triclinic Zn4Sn4SeSTe6 [P-1] | WC (remark: doubtful: it includes the strain energy of another functional's geometry) | formation energy: -0.25 eV per atom
trigonal VHfSe3Te [P3m1] | rVV10 | formation energy: -0.84 eV per atom
orthorhombic Au5Mo [Cmmm] | GGA-PBEsol (remark: not the ground state) | formation energy: 0.25 eV per atom
tetragonal ZrHfO4 [I4_1/a] | r²SCAN | formation energy: -3.83 eV per atom